{"formula": "hexagonal PdCo", "sg": "P6̄m2", "case": "(112̄0)-oriented surface, 9.3 Å film", "xc": "PBEsol", "work function [eV]": 4.60}
{"formula": "InZr₂C MAX phase", "case": "(112̄0)-oriented surface, 6.7 Å film", "xc": "r²SCAN+rVV10", "work function [eV]": 3.30}
{"formula": "4H(b)-TaSe₂", "case": "2D form, 2 layers", "xc": "LDA", "remark": "doubtful", "work function [eV]": 5.66}
{"formula": "L21-AlNi₂Ti", "case": "(110)-oriented surface, 6.3 Å film", "xc": "r2SCAN", "work function [eV]": 4.23}
{"formula": "tetragonal SnNi₂Sc₂", "sg": "P4/mbm", "case": "(100)-oriented surface, 10.7 Å film", "xc": "r2SCAN", "work function [eV]": 3.23}
{"formula": "O'3-NiNaO₂", "sg": "C2/m", "case": "(100)-oriented surface, 7.5 Å film", "xc": "r2SCAN", "remark": "doubtful: the cells may differ in a second way, such as a distortion that only some of them made, so their differences needn't come from the stated change", "work function [eV]": 5.76}
{"formula": "rhombohedral perovskite CoLaO₃", "case": "(112̄0)-oriented surface, 5.4 Å film", "xc": "PBEsol", "work function [eV]": 4.53}
{"formula": "AuMg", "case": "slab model of the (110) surface, about 9 Å thick, with Cd for the outermost Mg", "xc": "PBE+D3", "work function [eV]": 4.41}
{"formula": "Pt₂Mo", "case": "slab model of the (001) surface, about 12 Å thick, with Pd for the outermost Pt", "xc": "PBE", "work function [eV]": 4.84}
{"formula": "C40 TaSi2", "sg": "P6422", "case": "(0001) surface, 4.4 Å film", "observed": "TaSi2 (P6222): work function = 4.71 eV (298 K)", "xc": "PBE", "work function [eV]": 4.35}
{"formula": "rhombohedral Ca₂N", "sg": "R3̄m", "case": "(112̄0)-oriented surface, 8.9 Å film", "observed": "Ca2N (R-3m): work function = 2.6 eV (plane perpendicular to the anionic electron layer)", "xc": "PBEsol", "work function [eV]": 2.36}
{"formula": "CsCl-type AlCo", "case": "(110)-oriented surface, 4.0 Å film", "xc": "r2SCAN", "work function [eV]": 4.76}